Calculated properties

monoclinic C₇H₂N₄O₄ (No. 14) was studied in r2SCAN+rVV10, where its energy above hull equals 708 meV/atom, its cohesive energy equals 5.12 eV/atom and its density equals 1.79 g/cm³. As measured, NiF2 (P42/mnm) has a band gap of 9.0 eV. Within GW (G0W0@r2SCAN), rutile nickel fluoride is found to have a calculated band gap of 6.5 eV. Within r2SCAN+rVV10, Tl2ScSbTe4 (P2/m) is found to have an elastic constant (C46) of 15.8 GPa. Na3Sc3CrO8 (R-3m) was studied in r2SCAN+U, where its electrons per atom (filled shells, Sc 3d) equals 1.2, its band centre from the valence band top (filled shells, Sc 3d) equals -2.87 eV, its electrons per atom (filled shells, Cr 3d) equals 3.9, its band centre from the valence band top (filled shells, Cr 3d) equals -2.88 eV, its electrons per atom (filled shells, O 2p) equals 5.0 and its band centre from the valence band top (filled shells, O 2p) equals -2.39 eV. orthorhombic intermetallic Cr₂Fe (No. 69) was studied in r2SCAN, where its nearest neighbours (Cr–Fe) equals 2.53 Å. Within r2SCAN, rhombohedral barium mercury fluoride (BaHgF₆) (No. 166) is found to have a nearest neighbours (Hg–F) of 2.08 Å and a nearest neighbours (Ba–F) of 2.82 Å. Within r2SCAN+rVV10, TlCmS2 (R-3m) is found to have a nearest neighbours (Cm–S) of 2.80 Å and a nearest neighbours (Tl–S) of 3.23 Å. Within r2SCAN, LaYZnGa (F-43m) is found to have a volume of 25 Å³ per atom. HfMnIr2 (Pmmm) was studied in r2SCAN, where its states at Fermi level with spin-orbit coupling equals 0.29 per eV per atom and its cohesive energy with spin-orbit coupling equals 6.29 eV/atom. Within r2SCAN, orthorhombic Y₃RhIr₂Ga₂Sn (No. 38) is found to have a mean Bader basin volume (Y) of 14.6 Å³, a mean Bader basin volume (Rh) of 21.9 Å³, a mean Bader basin volume (Ir) of 27.4 Å³, a mean Bader basin volume (Ga) of 17.3 Å³ and a mean Bader basin volume (Sn) of 21.8 Å³. Within r2SCAN+rVV10, orthorhombic Bi₄Se₃S₃ (No. 26) is found to have a hole mass (along b) of 0.77 m_e, a hole mass (along a) of 0.95 m_e and a hole mass (along c) of 2.0 m_e. Within r2SCAN, tetragonal intermetallic Ti₄Ir₅Ga (No. 123) is found to have an electrons per atom (filled shells, Ga 4p) of 2.3 and a band centre from the Fermi level (filled shells, Ga 4p) of -5.07 eV. hexagonal intermetallic Ca₃ZnAl₃Sn₂ (No. 189) was studied in r2SCAN, where its formation energy equals -0.5 eV per atom. monoclinic C₁₆H₁₄CaO₈ (No. 15) was studied in r2SCAN+rVV10, where its volume equals 10 Å³ per atom. Within r2SCAN, orthorhombic intermetallic TiPd₃Cu (No. 63) is found to have a bulk modulus of 181 GPa. La2Rh2Cd (P4/mbm) was studied in r2SCAN, where its states at the Fermi level equals 0.66 per eV per atom. Within HSE06, monoclinic C₁₃H₁₄N₄OS (No. 4) is found to have a calculated band gap of 3.8 eV. orthorhombic intermetallic Mn₂Au₃Al (No. 65) was studied in r2SCAN, where its nearest neighbours (Au–Al) equals 2.71 Å and its nearest neighbours (Mn–Au) equals 2.76 Å. Within r2SCAN, orthorhombic intermetallic La₄Ir₂Sn (No. 63) is found to have a wavelength (dip in reflectance) of 430 nm and a reflectance (dip in reflectance) of 46 %. Within r2SCAN, Ba2Ni2Al (C2/c) is found to have a field gradient Vzz (Ba) of -8.57 ×10²¹ V/m², a field gradient's asymmetry (Ba) of 0.79, a quadrupole coupling size (Ba) of 48.9 MHz, a highest NQR line (Ba) of 26.9 MHz, a field gradient Vzz (Ni) of 1.80 ×10²¹ V/m² and a field gradient's asymmetry (Ni) of 0.31. Fr4I3Cl (Cmmm) was studied in r2SCAN shifted to the HSE06 gap+SOC, where its refractive index at long wavelengths equals 1.71, its electronic permittivity equals 2.91, its refractive index at 589 nm equals 1.74, its birefringence at long wavelengths equals 0.004, its birefringence at 589 nm equals 0.004 and its Abbe number equals 27. Within r2SCAN, cubic intermetallic VMnRu₂ (No. 225) is found to have a mean Bader basin volume (V) of 9.3 Å³, a mean Bader basin volume (Mn) of 10.1 Å³ and a mean Bader basin volume (Ru) of 17.2 Å³. Within r2SCAN+rVV10 shifted to the HSE06 gap, rhombohedral strontium indium phosphide (SrIn₂P₂) (No. 166) is found to have a calculated onset above band gap of 0.29 eV, an onset of direct absorption at 10 per μm of 2.54 eV, a direct absorption at 589 nm of 4.0 per μm and an efficiency of an ideal solar cell 0.5 μm thick by direct absorption of 23.6 %. rhombohedral sodium yttrium gallium chloride (Na₂YGaCl₆) (No. 146) was studied in r2SCAN+rVV10, where its nearest neighbours (Y–Cl) equals 2.63 Å, its nearest neighbours (Na–Cl) equals 2.73 Å and its nearest neighbours (Ga–Cl) equals 2.87 Å.